WNi2Cu [P4/mmm], (110) surface, 3.8 Å film / DFT (LDA) / work function 4.66 eV
Al4As3In2Sb3 [P3m1], Bi replacing Sb (site 3 of 3), 1 out of 12 / DFT-HSE06 / theoretical widest gap near the Fermi level 0.248 eV / theoretical gap between filled and empty levels 0.248 eV
BaMg2AgSi [I4mm], (100) surface, 4.5 Å film / DFT-r2SCAN / work function 2.31 eV
Na4CoO4 [P-1], N substituting for O (site 4 of 4), 1 in 16 / DFT-r2SCAN (remark: not the ground state; doubtful: two programs disagree under PBEsol) / substitution energy 4.30 eV
AgBaGeMg2 [I4mm] / DFT-PBEsol / density of states within about 0.4 eV of the Fermi level 0.453 states/eV per atom
Ag2Al2Co [R3m] / r²SCAN+rVV10 / theoretical band gap 0.00 eV
Pd5SiZn2 [Pbam] / DFT-HSE06 / density of states within about 0.4 eV of the Fermi level 0.210 states/eV per atom
ordered In0.625Ga0.375Se [P3m1], Si replacing In (site 5 of 5), 1 out of 15 / rVV10 (remark: doubtful) / net spin moment of the cell 0.240 μB / largest spin moment on one atom 0.035 μB
LaPd4Sn2 [I4/mcm], (101) surface, 11.7 Å film / DFT-PBEsol / surface energy 1.33 J/m²
Mg3YZn3 [P63/m], (0001) surface, 4.5 Å film / DFT-r2SCAN (remark: doubtful) / density of states within about 0.2 eV of the Fermi level 0.416 states/eV per atom
InPdTi6 [Pm-3], neutral Pd vacancy defect, supercell size: 32 atoms / r²SCAN+SOC / density of states within about 0.4 eV of the Fermi level 1.231 states/eV per atom
(110) CoPt3 surface [Pmmm], slab thickness = 8.8 Å / PBEsol+SOC / work function 5.54 eV